Task: estimate the r2SCAN result for Li on Zn's site next to Sn on Zn's site in wurtzite ZnO (P63mc) (charge +1) (remark: such values missed their lab check, which had only other elements).
Answer: initial-state Zn 2p BE shift vs. the perfect crystal (avg. of 2 atoms, 2.9 Å from defect center) 0.67 eV, Zn 2p initial-state CLS (binding-energy scale, perfect-crystal reference) of one atom at a distance of 3.5 Å from the defect centre 0.13 eV, mean Zn 2p BE shift vs. defect-free bulk in the initial-state approximation (2 atoms 4.1 Å from the defect centre, lower-valued of 2 groups at this distance) 0.07 eV, initial-state Zn 2p core-level binding energy shift relative to the pristine crystal for an atom 4.1 Å from the defect center (higher value of 2 inequivalent site types at that distance) 1.24 eV and initial-state Zn 2p BE shift vs. the perfect crystal (avg. of 2 atoms, 4.4 Å from defect center) 0.11 eV